Computed values

cubic double perovskite Cs2NaLaBr6; r²SCAN; density 3.86 g/cm^3; energy relative to the most stable decomposition products 14 meV/atom; atomization energy per atom 3.56 eV/atom; vs experimental value: Cs2NaLaBr6 (elpasolite): density 3.93 g/cm³ (single crystal, Ce-doped)
trigonal Li2ZrF6; r²SCAN; magnetic moment 0.00 μ_B/atom
lead iridium sulfide (PbIr2S4) (Fd-3m); r²SCAN; E_f -0.42 eV/atom
CsMn2AsS (Cmcm); r²SCAN; magnetic moment 0.00 μ_B/atom